Simulation summary

Crystal  Space group  System  Theory  Remark  Substitution energy [eV]
Ca3Cu8Ga3  #2  Y substitutional on Ca (15-fold site), on 1 of 6 sublattice sites  DFT-PBEsol  -  -0.76
Al2Ti  #141  Ag substitutional on Al (next to 8 Al and 4 Ti), on 1 of 16 sublattice sites  r2SCAN+SOC  doubtful: it includes the strain energy of another functional's geometry  0.64
Sc2Si3  #43  Zr substitutional on Sc, on 1 of 12 sublattice sites  DFT-PBEsol  -  -0.16
MoRu2Ti3  #123  Fe substitutional on Ru, on 1 of 8 sublattice sites  DFT-HSE06  -  2.24